We ran RPBE//r2SCAN+rVV10 on the etch step (*N)(*O)2Si(OH) + H2O(g) + H2O(g) → (*N)(*O)Si(OH)2 + *OH + H2O(g) (H2O breaking the Si-O back bond, with a second H2O as the proton's relay) on NH<sub>2</sub>/OH/NH-terminated a-Si<sub>2</sub>N<sub>2</sub>O (1.7, 3.4 and 3.4 groups/nm², respectively) (at the Si that starts bonded to O at 1.62, O at 1.63, O at 1.63 and N at 1.71 Å, whose 1.63 Å bond breaks, 1.18 nm² cell) (remark: not checked against measurements; a better way to the gas may need less; its edge-sharing tetrahedra may be unusually reactive; one patch of a glass that a learned potential made; one site of one small amorphous model; the surface is metastable, as it has a lower form) and found that its desorption energy of the gas-phase product is 0.47 eV.

When an O atom (bonded to 1 In, 1 Ga and 1 Zn; 3.23 Å from the defect) at interstitial H (charge -1; as H on metal; nearest metals Ga at 1.7 Å, In at 2.2 Å, Ga at 2.8 Å, Zn at 2.9 Å and In at 3.0 Å) in amorphous 2:3:1 indium-gallium-zinc oxide is calculated with r²SCAN (remark: not checked against measurements; a learned potential made the glass; usually not the lowest form at this charge; includes a lasting rearrangement of the glass; without the cell's charged background, about 0.2 eV higher per unit of positive charge; with the core hole its sign may differ), the O 1s binding energy shift without final-state effects, relative to the O average in the defect-free film is -0.14 eV and the O 1s binding energy shift in the initial-state approximation, relative to the same atom without the defect is 0.05 eV.